First-principles data

- Ge1 Na2 Se3 (Cmc21, orthorhombic): r²SCAN+rVV10 shear modulus 7 GPa, Young's modulus 20 GPa
- UTa4N5 (P63/mmc): r²SCAN shear modulus 208 GPa, Young's modulus 497 GPa
- Pt1 W1 (P4/mmm, tetragonal): GGA-PBE net moment 0.00 μB per atom
- Cu1 Mn1 O5 P1 (C2/c, monoclinic): a learned potential, which relaxed it where DFT didn't volume, as a learned potential alone relaxes it 10.71 Å³ per atom, formation energy, as a learned potential alone relaxes it -1.977 eV per atom, energy above rivals, as a learned potential alone relaxes it 25 meV per atom
- K1 Na2 Sb1 (Fm-3m, cubic): PBEsol's harmonic phonons zero-point shift of the gap at a fixed lattice -38 meV, shift of the gap at 300 K at a fixed lattice -74 meV
- O2 Sb1 Tl1 (C2/c, monoclinic): r²SCAN electronic permittivity by r2SCAN 5.33
- Li3BiO4 (I4/mmm): a learned potential, on a structure that the potential relaxed and DFT didn't volume by a learned potential, on a structure that it relaxed and DFT didn't 9.69 Å³ per atom, formation energy by a learned potential, on a structure that it relaxed and DFT didn't -1.690 eV per atom, energy above rivals by a learned potential, on a structure that it relaxed and DFT didn't 21 meV per atom
- Cr1 Fe1 O5 P1 (C2/c, monoclinic): a study of an altermagnet's splitting in HSE06 (with r²SCAN+U's k-mesh correction) mean altermagnetic splitting in HSE06 0.077 eV